Computed values

| Crystal | System | Functional | Remark | Molecular ΔE_ads (negative for binding) [eV] |
|---|---|---|---|---|
| bare amorphous HfO2 surface | MoO2Cl2 adsorbed on a full inhibitor layer of (dimethylamino)trimethylsilane (bound by SiMe3(NMe2) → SiC3H9* + C2H6N*; 0.8 per nm²), slab cell with a surface area of 1.19 nm² | rev-vdW-DF2//r2SCAN+rVV10 | not checked against measurements; includes a rearrangement of the surface; one patch of a glass that a learned potential made | -1.27 |
| clean Cu(111) | H2O adsorbed on a full inhibitor layer of 2,2,6,6-tetramethyl-3,5-heptanedione (enol) (bound by Hthd → C11H19O2* + ½ H2; 1.3 per nm²), slab cell with a surface area of 1.48 nm² | optB88-vdW//r2SCAN+rVV10 | r2SCAN+rVV10 missed its lab check on layers' densities and losses; includes a rearrangement of the surface | -0.79 |
| hydroxylated monoclinic ZrO2 (-111) surface with a bridging OH density of 4.5 nm⁻² | bis(cyclopentadienyl)ruthenium adsorbed, slab cell with a surface area of 1.33 nm² | ωB97M-V//r2SCAN+rVV10 | not checked against measurements | -0.95 |
| amorphous Si3N4 with surface densities of 4.3 NH2 and 4.3 NH per nm² | (diethylamino)trimethylsilane adsorbed, slab cell with a surface area of 1.16 nm² | optB88-vdW//r2SCAN+rVV10 | not checked against measurements; one patch of a glass that a learned potential made; the slab has a lower form | -0.99 |
| clean Pt(111) | RuO4 adsorbed, slab cell with a surface area of 1.07 nm² | optB88-vdW//r2SCAN+rVV10 | not checked against measurements; a structure isn't fully relaxed; its electronic state is in doubt | -1.82 |
| clean W(110) | trichloro(cyclopentadienyl)hafnium adsorbed on a full inhibitor layer of acetic acid (bound by AcOH → C2H3O2* + ½ H2; 7.4 per nm²), less one molecule per cell,, slab cell with a surface area of 1.48 nm² | optB88-vdW//r2SCAN+rVV10 | not checked against measurements; a better pose may have been missed | -0.54 |
| bare RuO2(110) | aniline adsorbed, 1.18 nm² cell | rev-vdW-DF2//r2SCAN+rVV10 | this method missed its lab check on desorption; its electronic state is in doubt; r2SCAN+rVV10's magnetism here may be an artefact | -2.31 |
| clean Ru(0001) | bis(ethylcyclopentadienyl)ruthenium adsorbed on a full inhibitor layer of 1-hexyne (bound by BuCCH → C6H9* + ½ H2; 6.3 per nm²), less one molecule per cell,, slab cell with a surface area of 1.57 nm² | optB88-vdW//r2SCAN+rVV10 | not checked against measurements | -0.82 |
| amorphous SiO2 surface with an OH density of 4.1 nm⁻² | bis(tert-butylimido)bis(dimethylamido)molybdenum adsorbed on a full inhibitor layer of trimethoxy(propyl)silane (bound by Si(nPr)(OMe)3 + H* → SiC5H13O2* + CH4O; 2.8 per nm²), less one molecule per cell,, slab cell with a surface area of 1.45 nm² | rev-vdW-DF2//r2SCAN+rVV10 | not checked against measurements; one patch of a glass that a learned potential made; the slab has a lower form | -0.85 |
| NH-functionalized TiN(111) with all sites of the next N plane taken by NH | bis(ethylcyclopentadienyl)ruthenium adsorbed, slab cell with a surface area of 0.93 nm² | rev-vdW-DF2//r2SCAN+rVV10 | not checked against measurements | -0.88 |
| clean Mo(110) | MoOCl4 adsorbed on a full inhibitor layer of ethanol (bound by EtOH → C2H5O* + ½ H2; 5.9 per nm²), less one molecule per cell,, slab cell with a surface area of 1.54 nm² | r2SCAN+rVV10 | not checked against measurements; the adsorbed precursor is ionized, so this holds only at about one per cell; the reference layer relaxed to a lower form | -2.96 |
| amorphous WO3 with 4.1 OH per nm² (a model of tungsten's native oxide) | (ethylcyclopentadienyl)(pyrrolyl)ruthenium adsorbed, 1.46 nm² cell | rev-vdW-DF2//r2SCAN+rVV10 | not checked against measurements; one patch of a glass that a learned potential made | -1.33 |
| OH-terminated wz-CoO(0001), 5.7 bridge-bonded OH per nm², a model for cobalt's native oxide | MoO2Cl2 adsorbed, slab cell with a surface area of 1.40 nm² | r2SCAN+rVV10 | not checked against measurements; includes a rearrangement of the surface | -3.09 |
| clean Co(0001) | bis(cyclopentadienyl)cobalt adsorbed on a full inhibitor layer of acetylacetone (enol) (bound by Hacac → C5H7O2* + ½ H2; 2.7 per nm²), slab cell with a surface area of 1.47 nm² | r2SCAN+rVV10 | not checked against measurements | -0.63 |
| amorphous Ta2O5 surface with an OH density of 4.7 nm⁻² | MoO2Cl2 adsorbed on a full inhibitor layer of trimethoxy(propyl)silane (bound by Si(nPr)(OMe)3 + H* → SiC5H13O2* + CH4O; 1.6 per nm²), less one molecule per cell,, slab cell with a surface area of 1.27 nm² | HSE06-D3(BJ)//r2SCAN+rVV10 | not checked against measurements; one patch of a glass that a learned potential made; the slab has a lower form | -1.31 |
| Si(100) (2×1) reconstructed surface with every dimer atom capped by one Cl | SnCl4 adsorbed, slab cell with a surface area of 1.18 nm² | HSE06-D3(BJ)//r2SCAN+rVV10 | not checked against measurements | -0.41 |